DFT results

Crystal  Space group  Functional  Theoretical absorption onset energy minus bandgap [eV]  Direct absorption onset at α = 10 μm⁻¹ [eV]  Direct optical absorption coefficient α at λ = 589 nm [per μm]  Ideal solar conversion efficiency of a 0.5 micron thick PV cell without phonon-assisted absorption [%]
orthorhombic WY₃O₇  C222₁, No. 20  r2SCAN+U shifted to the HSE06 gap  0.69  4.14  2.7  7.2
monoclinic CeLi₂Rb₂Se₄  C2/m, No. 12  r2SCAN+rVV10 shifted to the HSE06 gap  0.37  2.52  0.085  15.1